Computed values

| Formula | Space group | Case | Method | WGP ER (λ = 193 nm) [dB] | Wire-grid transmittance T at λ = 193 nm [%] |
|---|---|---|---|---|---|
| CaIn2SnN4 | Pmn21, orthorhombic | gap: HSE06, wavelength: 193, period: 100, width: 30, height: 150 | Meep, on r2SCAN with the gap of HSE06 | 46.7 | 27 |
| LiScSb4O8 | P-4b2, tetragonal | - | Meep, on r2SCAN+rVV10 with the gap of HSE06 | 41.8 | 29 |
| Cu2TaNbO6 | C2/m, monoclinic | gap: own, wavelength: 193, period: 100, width: 30, height: 150 | Meep, on r2SCAN+U | 31.8 | 28 |
| LaGd4Y3O8Te2F4 | P4mm, tetragonal | gap: own, wavelength: 193, period: 100, width: 30, height: 150 | Meep, on r2SCAN | 35.9 | 29 |
| Y3InRh4O12 | Pm, monoclinic | - | Meep, on r2SCAN with the gap of HSE06 | 39.9 | 27 |
| Mg5ZrTa2N8 | C2/m, monoclinic | - | Meep, on r2SCAN with the gap of HSE06 | 30.3 | 30 |
| MgHfN2 | I41/amd | - | Meep, on r2SCAN with the gap of HSE06 | 36.8 | 24 |
| BaSrRuH6 | F-43m, cubic | - | Meep, on r2SCAN with the gap of HSE06 | 37.8 | 21 |